Simulation summary

When a C atom (in C4H9AlO; bonded to 2 H and Al) of the adsorbed product of the step O-AlMe(OiPr)* + H → O-Al(OiPr)(CH2)* + H2 (earlier: AlMe2(OiPr) monomer binds at O-H and loses Me as CH4) on OH-terminated α-cristobalite SiO2(101) bearing 4.9 single Si–OH groups per square nanometer (adsorbed at a surface density of 0.61 × 10¹⁴ per cm²) is calculated with r2SCAN ΔSCF on r2SCAN+rVV10 geometries (remark: its lab check passed, but had no case like this; the product may have lower forms; about the mean of a spin-split line), the E_B(C 1s) (adsorbate-free surface E_vac = 0, calibrated to one experimental line) is 289.98 eV.